Computed values

With r²SCAN+U, we obtain for Sr3Ni2O6 (space group R-3c) a Ni 3d orbital occupancy per atom of 8.1, a VBM-referenced center of mass of the occupied Ni 3d partial DOS of -3.27 eV, an O 2p orbital occupancy per atom of 5.2 and a VBM-referenced center of mass of the occupied O 2p partial DOS of -2.10 eV.
With DFT-r2SCAN, we obtain for NaScF4 (space group P3_1) a Sc 3d orbital occupancy per atom of 1.0, a VBM-referenced center of mass of the occupied Sc 3d partial DOS of -2.27 eV, a F 2p orbital occupancy per atom of 5.6 and a VBM-referenced center of mass of the occupied F 2p partial DOS of -1.39 eV.
Calculations on Zr3AuC (space group Cmcm) with DFT-r2SCAN yield a Zr 4d orbital occupancy per atom of 2.9, a barycentre of the filled part of the Zr 4d band referenced to the Fermi energy of -2.14 eV, an Au 5d orbital occupancy per atom of 9.5, a barycentre of the filled part of the Au 5d band referenced to the Fermi energy of -5.34 eV, a C 2p orbital occupancy per atom of 3.3 and a barycentre of the filled part of the C 2p band referenced to the Fermi energy of -3.07 eV.
With DFT-r2SCAN, we obtain for Sr2PdZnN (space group P2_1/m) a Pd 4d orbital occupancy per atom of 9.7, a barycentre of the filled part of the Pd 4d band referenced to the Fermi energy of -2.83 eV, a Zn 3d orbital occupancy per atom of 9.9, a barycentre of the filled part of the Zn 3d band referenced to the Fermi energy of -7.37 eV, a N 2p orbital occupancy per atom of 4.8 and a barycentre of the filled part of the N 2p band referenced to the Fermi energy of -2.31 eV.
With DFT-r2SCAN, we obtain for Y6Al2Sb (space group Immm) a Sb 5p orbital occupancy per atom of 3.7 and a barycentre of the filled part of the Sb 5p band referenced to the Fermi energy of -3.13 eV.
Calculations on Ba2PuAmO6 (space group Immm) with r²SCAN+U yield a Ba 5p orbital occupancy per atom of 5.9, a VBM-referenced center of mass of the occupied Ba 5p partial DOS of -13.12 eV, a Pu 6d orbital occupancy per atom of 1.5, a VBM-referenced center of mass of the occupied Pu 6d partial DOS of -4.19 eV, a Pu 5f orbital occupancy per atom of 4.8 and a VBM-referenced center of mass of the occupied Pu 5f partial DOS of -1.82 eV.
With DFT-r2SCAN, we obtain for La2RhGe3 (space group Fmmm) a La 5d orbital occupancy per atom of 2.0, a barycentre of the filled part of the La 5d band referenced to the Fermi energy of -2.43 eV, a La 4f orbital occupancy per atom of 0.2, a barycentre of the filled part of the La 4f band referenced to the Fermi energy of -1.65 eV, a Rh 4d orbital occupancy per atom of 8.4 and a barycentre of the filled part of the Rh 4d band referenced to the Fermi energy of -2.34 eV.
With r²SCAN+rVV10, we obtain for La3BiPN (space group P2_1/m) a Bi 6p orbital occupancy per atom of 3.8, a barycentre of the filled part of the Bi 6p band referenced to the Fermi energy of -1.46 eV, a P 3p orbital occupancy per atom of 3.8, a barycentre of the filled part of the P 3p band referenced to the Fermi energy of -2.22 eV, a N 2p orbital occupancy per atom of 3.8 and a barycentre of the filled part of the N 2p band referenced to the Fermi energy of -2.32 eV.
With DFT-r2SCAN, we obtain for La2Pd2GeSb (space group P-6m2) a Sb 5p orbital occupancy per atom of 3.7 and a barycentre of the filled part of the Sb 5p band referenced to the Fermi energy of -2.61 eV.
Calculations on La2Ni4ZnSi3 (space group P-4m2) with DFT-r2SCAN yield a Zn 3d orbital occupancy per atom of 9.9, a barycentre of the filled part of the Zn 3d band referenced to the Fermi energy of -7.49 eV, a Si 3p orbital occupancy per atom of 3.1 and a barycentre of the filled part of the Si 3p band referenced to the Fermi energy of -3.10 eV.
Calculations on La2Mg2Sb3 (space group C2/m) with r²SCAN+rVV10 yield a La 5d orbital occupancy per atom of 2.2, a barycentre of the filled part of the La 5d band referenced to the Fermi energy of -2.69 eV, a La 4f orbital occupancy per atom of 0.2, a barycentre of the filled part of the La 4f band referenced to the Fermi energy of -1.99 eV, a Sb 5s orbital occupancy per atom of 1.6 and a barycentre of the filled part of the Sb 5s band referenced to the Fermi energy of -9.77 eV.
With DFT-r2SCAN, we obtain for KCe(CO3)(PO4) (space group P2_1) a C 2p orbital occupancy per atom of 1.4, a VBM-referenced center of mass of the occupied C 2p partial DOS of -5.38 eV, a P 3p orbital occupancy per atom of 1.0, a VBM-referenced center of mass of the occupied P 3p partial DOS of -5.16 eV, an O 2p orbital occupancy per atom of 4.8 and a VBM-referenced center of mass of the occupied O 2p partial DOS of -2.75 eV.
With DFT-r2SCAN, we obtain for Y2Cu2SnSi (space group P-6m2) a Sn 5p orbital occupancy per atom of 3.4, a barycentre of the filled part of the Sn 5p band referenced to the Fermi energy of -2.60 eV, a Si 3p orbital occupancy per atom of 3.4 and a barycentre of the filled part of the Si 3p band referenced to the Fermi energy of -2.69 eV.
Calculations on NiCo3F8 (space group P1) with r²SCAN+U yield a Ni 3d orbital occupancy per atom of 8.1, a VBM-referenced center of mass of the occupied Ni 3d partial DOS of -2.86 eV, a Co 3d orbital occupancy per atom of 7.1, a VBM-referenced center of mass of the occupied Co 3d partial DOS of -2.31 eV, a F 2p orbital occupancy per atom of 5.7 and a VBM-referenced center of mass of the occupied F 2p partial DOS of -4.14 eV.
Calculations on Rb3Tl3PuBr8 (space group R-3m) with r²SCAN+U yield a Rb 4p orbital occupancy per atom of 6.0, a VBM-referenced center of mass of the occupied Rb 4p partial DOS of -13.12 eV, a Tl 6s orbital occupancy per atom of 1.9, a VBM-referenced center of mass of the occupied Tl 6s partial DOS of -6.86 eV, a Tl 6p orbital occupancy per atom of 0.7 and a Pu 6d orbital occupancy per atom of 1.0.
With DFT-r2SCAN, we obtain for Y2Ni7Zn3 (space group P2/m) an Y 4d orbital occupancy per atom of 2.3, a barycentre of the filled part of the Y 4d band referenced to the Fermi energy of -2.76 eV, a Ni 3d orbital occupancy per atom of 8.9, a barycentre of the filled part of the Ni 3d band referenced to the Fermi energy of -1.82 eV, a Zn 3d orbital occupancy per atom of 9.9 and a barycentre of the filled part of the Zn 3d band referenced to the Fermi energy of -7.46 eV.